First-principles data

Crystal; Method; Remark; Minimum Cu distance at the step's foot [Å]; Bader charge at the step's foot [e]; Magnitude of the Hirshfeld spin moment at the step's foot [μ_B]
Cu/Cu(111), single adatom at a B-type step with alternating Cu and W edge atoms; DFT (PBEsol); "the adatom is partly embedded, or the surface buckles under it; the added element's arrangement is assumed"; 2.33; -0.11; 0.05